Computed values

Within harmonic transition-state theory on RPBE//rev-vdW-DF2, the dissociation of MoO((CH3)3CN)* into Mo((CH3)3CN)* and O* on the Mo(321) surface is found to have a log₁₀ of the forward rate constant kf (s⁻¹) at 200 °C of 6.7, a log₁₀ of the forward rate constant kf (s⁻¹) at 300 °C of 7.8, a log₁₀ of the forward rate constant kf (s⁻¹) at 400 °C of 8.6 and a 300 °C reverse rate constant per site at unit coverages, log10(k/s⁻¹) of 5.8.
the MoCl2* + H* -> MoCl* + HCl* step on the Si-terminated Mo5Si3(110) slab was studied in harmonic transition-state theory on rev-vdW-DF2 (remark: this method missed its lab check on barriers; only an estimate, as no saddle converged), where its log10 of the forward rate constant in site⁻¹ s⁻¹ at 200 °C and unit coverages equals -7.8, its log10 of the forward rate constant in site⁻¹ s⁻¹ at 300 °C and unit coverages equals -3.6, its log10 of the forward rate constant in site⁻¹ s⁻¹ at 400 °C and unit coverages equals -0.7 and its 300 °C reverse rate constant per site at unit coverages, log10(k/s⁻¹) equals 12.6.